First-principles data

With HISS, we obtain for oxygen interstitial defect in amorphous In-Ga-Zn oxide of metal composition In:Ga:Zn = 3:2:1 (at a site where it rests at charge 0 as a peroxide ion, with O bonded to In at 2.13 Å, and O bonded to In at 2.26 Å, In at 2.36 Å, In at 2.37 Å) (remark: a learned potential made the glass; not checked against measurements, and a related check on crystals missed; one site in one model) a transition level (−2/0) below Ec of 1.04 eV and a transition level (−2/0) above Ev of 2.26 eV.

Calculations on the gas-phase dissociative electron attachment e⁻ + InMe2(NHtBu) → InMe2 + NHtBu⁻ with r2SCAN-D4//ωB97X-D3(BJ) (remark: not checked against measurements) yield a thermochemical threshold at 0 K of 2.13 eV.

With r2SCAN + Boltzmann transport, we obtain for Al-terminated CsCl-type NiAl(111) roughened by 0.5 monolayer of its own atoms on random lattice sites (averaged over 2 configurations, surface cell area 128 Å²) (remark: this method missed its lab check on pure metals) a complement of the specularity parameter, 1 - p (0 for specular scattering) of 0.795 and a resistivity increase due to surface scattering times film thickness, per surface, for thick films of 12.54 μΩ cm nm.

With HSE06, we obtain for Fe on Si's site in 4H-SiC (space group P63mc) (4H polytype, charge +1, spin 3/2, on the hexagonal site of Si, about C3v symmetry, nucleus: C with 4 Si at 1.88 to 1.89 Å, 4.74 Å from the atom with the most spin, mean of 3 alike) (remark: the ground state is unsure) an isotropic HFCC for ¹³C of 2.25 MHz, a dipolar part of the ¹³C hyperfine interaction, (A∥ − A_iso)/2 of 0.59 MHz, a site spin magnetisation (Voronoi-cell integration) of 0.011 electrons, a s-orbital spin population in the atom's PAW sphere of 0.001 electrons and a local p-channel spin population (PAW-sphere projection) of 0.006 electrons.

With PBEsol, we obtain for Ru replacing Al in L12 scandium trialuminide (remark: not checked against measurements) a lowest principal value of the force dipole tensor (positive when it dilates the crystal) of -2.2 eV, an intermediate eigenvalue of the elastic dipole tensor (positive for lattice expansion) of -1.4 eV and a largest principal value of the elastic dipole tensor (positive for lattice expansion) of -1.4 eV.

With ωB97M-V with measured sublimation enthalpies, we obtain for the reaction Ir(MeCp)(cod)(g) + 9/2 CH3CH2OH(g) → Ir(s) + 9/2 CH3CHO(g) + 7 C2H4(g) (cod: 1,5-cyclooctadiene) (remark: this method missed its lab check) a ΔH_rxn(298 K) of 5.28 eV.

Calculations on a surface As atom (bonded to 3 Ga, and to Hf of the adsorbate; 0.2 Å below the adsorbate-free surface's top heavy atom; one of 2 alike) beside intact adsorbed HfCl4 on bare GaAs(110) (coverage 0.74 per nm²) with HSE06 ΔSCF on r2SCAN+rVV10 geometries (remark: its lab check passed, but had no case like this; its calibration, in a metal, may not carry over) yield a BE(As 3d5/2) relative to E_vac of the surface prior to adsorption (single-line experimental calibration) of 45.64 eV.

Calculations on one NH3 molecule in ordinary-density a-SiO2 constructed with a bond-switching algorithm (static, min.-energy site, 1 cell, d(center–nearest atom) = 2.11 Å in pristine glass, min. contact d(N···Si) = 1.90 Å) with r2SCAN+rVV10 (remark: the glass is a bond-switching model) yield a maximum guest harmonic frequency in the frozen-host approximation of 3510 cm-1, a 2nd largest harmonic wavenumber of the guest species with the host immobilized of 3480 cm-1, a 3rd highest guest harmonic frequency in the frozen-host approximation of 3410 cm-1, a 4th largest harmonic wavenumber of the guest species with the host immobilized of 1610 cm-1, a 5th largest harmonic wavenumber of the guest species with the host immobilized of 1590 cm-1 and a 6th largest harmonic wavenumber of the guest species with the host immobilized of 1370 cm-1.

With HISS, we obtain for a Si dangling bond (backed by three Si, a centre of the Pb family) near the interface of Si(111)/SiO2 interface, model 2 (located in Si, interface 2 at a distance of 1.1 Å) (remark: one site in one model; shallow levels aren't counted) a q(EF = E_VBM), Si of 1 e and a most stable charge state for a Fermi level at the Si conduction-band edge of -1 e.

Calculations on Tc replacing Hf in baddeleyite-type hafnium oxide (M_tot = 0 μ_B at q = +3, M_tot = 1 μ_B at q = +2) with DD-r2SCAN (remark: the host also self-traps holes; such barriers missed their lab check, and real ones can be far lower) yield a classical hole-capture energy barrier from the crossing of the configuration-coordinate curves, initial charge +2 of 0.01 eV and a Marcus barrier height for hole trapping at the defect with charge +2 of 0.01 eV.

Calculations on a C atom (bonded to O and Mo; one of 6 alike) of intact adsorbed Mo(CO)6 on bare amorphous InGaZnO4 (coverage 0.86 per nm²) with r2SCAN on r2SCAN+rVV10 geometries (remark: one small patch, and a learned potential made the glass) yield a ground-state q_Bader(C) of 0.91 e, a net Bader charge of the core-ionized carbon atom, core-hole charge included of 0.40 e, a screening electrons gained by the adsorbate with the core hole (Bader count, which overstates charge transfer) of 0.10 and an initial-state ΔBE(C 1s) range across like atoms (max − min) of 0.42 eV.

Calculations on the reaction SiN(CH3)2* + H* → HN(CH3)2* + Si* on Si-terminated IrSi(011) (axes b < a < c) with optB88-vdW//rev-vdW-DF2 (remark: the same calculation in rev-vdW-DF2 missed its lab check) yield a barrier height from the separately adsorbed reactants of 1.09 eV.

With r2SCAN+rVV10, we obtain for the reaction BH3(g) → BH2* + H* (dissociative adsorption) at the two atoms of one dimer (bare Ge and bare Ge) on otherwise H-covered Ge(001)-2×1 (2.56 nm² cell) (remark: other bonds change too) a B-Ge bond length of the newly formed bond in the product of 2.00 Å and a H-Ge bond length of the newly formed bond in the product of 1.55 Å.

With RPBE//r2SCAN+rVV10, we obtain for a neutral B atom on Ga's site in GaN (0001) growth surface, 2×2, with N adatoms and H surface coverage (1.05 nm² supercell) (remark: r2SCAN+rVV10 missed its lab check; includes a rearrangement of the surface; the dopant has lost some of that site's bonds) a segregation energy from the fifth atomic layer to the top atomic layer (a site that bears an adatom) (negative if favourable) of 0.35 eV.

With LDA, we obtain for tetragonal (P42/nmc) ZrO2:La with La at a cation-site fraction of 6.25% and compensating V_O at an O-site fraction of 1.56% (epitaxially strained to the (111) plane of the polar phase at 0% biaxial strain, in its own lowest-energy orientation, single Zr30La2O63 SQS) (remark: not checked against measurements) an ε∞ (mean) of 5.52.

With HSE06 on r2SCAN geometries, we obtain for a Zn atom (bonded to 4 O; 3.75 Å from the defect) at interstitial H (charge -1; as a hydroxyl; nearest metals Zn at 2.5 Å, Zn at 2.6 Å, Ga at 2.9 Å, In at 3.4 Å and Ga at 3.5 Å) in amorphous oxide with a metal composition of In:Ga:Zn = 1:1:2 (remark: such values missed their lab check; a learned potential made the glass; metals trap two of the electrons, and in HSE06 such forms are almost never as stable as charge +1) a nuclear quadrupole coupling constant C_Q of ⁶⁷Zn of 15.2 MHz.